1. tetragonal CGeSi2 (#115): r2SCAN+D3(BJ)-ATM volume per atom 14.9 Å^3/atom
2. LuScB2O6 (R-3), -0.5% uniaxial strain along [0001]: HSE lattice constant a 4.841 Å, c 15.73 Å, density 5.266 g/cc, average nearest-neighbour interatomic distance 1.536 Å, d_min(Sc–first shell) 2.120 Å, distance from scandium to the furthest atom in its first coordination sphere 2.120 Å
3. BaZnSbH (P3m1): LDA (remark: doubtful: it includes the strain energy of another functional's geometry) formation energy per atom -0.73 eV per atom
4. orthorhombic CsHPo (#38): GGA-PBEsol volume per atom 35.5 Å^3/atom
5. Ba2SrH3O3Br3 (R3), +2% uniaxial strain along [11-20], other dimensions held: r²SCAN strain energy 1.687 meV/atom, uniaxial stress (tension positive) 1.261 GPa
6. cotunnite HfO2 (Pnma), -1% uniaxial strain along [010]: GGA-PBEsol softest optical mode frequency at q = 0 (negative if unstable) 85.93 cm^-1, average high-frequency dielectric constant 5.785, isotropically averaged refractive index n(λ → ∞) 2.405; vs expt.: unstrained HfO2 (phase not stated): electronic permittivity = 4 (from refractive index squared), refractive index = 1.95 (infrared)
7. hexagonal Cd2HgS3 (#186): r²SCAN (remark: without LO-TO splitting) highest optical phonon frequency at Γ 292 cm^-1
8. triclinic GaInSe2 (#2): GGA-PBEsol density 5.529 g/cc, average nearest-neighbour interatomic distance 2.570 Å, lattice constant a 6.200 Å, cell length b 6.268 Å, c 6.812 Å, average distance d_avg from Ga to the 4 nearest atoms 2.432 Å